DFT results

When MoReO₆ (Fm-3m) is calculated with DFT-r2SCAN, the bulk modulus B0 is 248 GPa.
When Sc₂VO₅ (P2₁/m) is calculated with r²SCAN+U, the bulk modulus B0 is 153 GPa.
We ran r²SCAN+rVV10 on Nb4Mo10P7S14 (P321) and found that its bulk modulus B0 is 66 GPa.
When TiNi₂Cd₃ (Fd-3m) is calculated with DFT-r2SCAN, the bulk modulus B0 is 111 GPa.